First-principles data

Formula  Symmetry  Case  Functional  Result
tetragonal barium strontium oxide BaSrO2  P4/mmm  -  AFQMC  cohesive energy (E_coh) 5.109 eV atom⁻¹
trigonal Zr3S2Te4  P3m1  -  HSE06+D3(BJ)  density of states within about 0.2 eV of the Fermi energy 0.093 states/eV per atom
monoclinic Sn3Cd3STe5  Cm  -  PET-OMAD-S (machine-learned potential)  bulk modulus 44 GPa
monoclinic cobalt selenide Co2Se3  P21/m  -  MACE-MPA-0 (machine-learned potential)  G_H 35.26 GPa; E_Hill 90.17 GPa; Hill-averaged Poisson ratio 0.279; isotropic aggregate V_P 4.147 km/s; transverse wave speed c_T in a polycrystalline solid 2.298 km/s; elastic-constant Debye temperature T_D 292.8 K
orthorhombic TaAu5 intermetallic  Cmmm  -  DFT-PBEsol  mean atomic volume 17.1 A^3/atom
orthorhombic Cs4Au2PBi  Amm2  -  hybrid DFT (HSE06)  calculated E_g^dir 1.512 eV; median ħω of optical transitions 3.825 eV
trigonal CsCrTeO6  P312  at 5 GPa  PBEsol0  magnetic moment per atom 0.11 μB/atom
Ge4SnS2Se3  R-3m  -  DFT (r2SCAN)  calculated electronic band gap 0.00 eV